Compound	Symmetry	Method	Remark	Formation energy per atom [eV/atom]	experiment
HgS<sub>2</sub>Zn	I-42d	PBEsol	-	-0.51	-
Hg<sub>3</sub>PbSe<sub>2</sub>Te<sub>2</sub>	Cm	HSE06	-	-0.30	-
Hg2Zn6S5Se3	P3m1	r²SCAN	-	-0.74	-
BeCd<sub>4</sub>Se<sub>6</sub>Zn	Cm	AM05	doubtful: it includes the strain energy of another functional's geometry	-0.61	-
NbPt	P2/m	PBEsol	-	-0.68	-
AgGaW	P4/nmm	AM05	doubtful: it includes the strain energy of another functional's geometry	0.07	-
O<sub>2</sub>V	P6<sub>3</sub>mc	RPA@PBEsol	doubtful: it includes the strain energy of another functional's geometry	-2.22	O2V (P21/c): formation enthalpy = -713 kJ/mol (298 K)
NiAu7	Fm-3m	LDA	-	0.05	-
F<sub>6</sub>InNaSn	P312	HSE06	-	-2.52	-
CuPd<sub>2</sub>Pt<sub>3</sub>	P-3m1	PET-OMAD-S (machine-learned potential)	-	-0.08	-
TaNbMoNi	F-43m	PBEsol	-	-0.06	-
AlH<sub>3</sub>K<sub>3</sub>Sb<sub>3</sub>Sc<sub>2</sub>	R3	HSE06	-	-0.51	-